1. Al1 Fe2 Zn1 (I4̄m2), Cd_Zn center, 1 in 9: r²SCAN+rVV10 density of states within about 0.4 eV of the Fermi level 0.515 states/eV per atom, spin polarisation near the Fermi level -47.39 %, net spin moment of the cell 44.94 μB, largest spin moment on one atom 2.690 μB
2. TaTi3C4 (Cmmm), neutral C vacancy (next to 2 Ta and 4 Ti), 32-atom cell: r2SCAN density of states within about 0.4 eV of the Fermi level 0.219 states/eV per atom
3. CuPt-type PdAg, Cu_Pd center, 1 in 16: PBEsol density of states within about 0.4 eV of the Fermi level 0.473 states/eV per atom
4. P1 Pd1 Ru1 (F4̄3m), Pt_Pd center, 1 in 8: MS0 density of states within about 0.4 eV of the Fermi level 0.408 states/eV per atom
5. Cu3 Pt1 (I4/mmm), Pd_Cu center (site 2 of 2), 1 in 24: PBEsol density of states within about 0.4 eV of the Fermi level 0.438 states/eV per atom
6. Mo1 Nb1 S6 W1 (P3m1): HSE06+D3(BJ) density of states within about 0.4 eV of the Fermi level 0.209 states/eV per atom
7. Au1 Cu1 Si2 Y2 (P6̄m2), Ni_Cu center, 1 in 4: HSE12s density of states within about 0.4 eV of the Fermi level 0.236 states/eV per atom
8. 1T-PdTe₂, Ir_Pd center, 1 in 9: M11-L density of states within about 0.4 eV of the Fermi level 0.403 states/eV per atom